With harmonic transition-state theory on RPBE//rev-vdW-DF2, we obtain for the reaction Ru(Me-amd)* → Ru* + Me-amd* on Ru(0001) (Me-amd: N,N'-dimethylacetamidinate) a lg(k_fwd/s⁻¹) at 200 °C of 10.4, a lg(k_fwd/s⁻¹) at 300 °C of 10.8, a lg(k_fwd/s⁻¹) at 400 °C of 11.1 and a lg(k_rev/s⁻¹) at 300 °C, site-normalised, unit coverages of 8.2.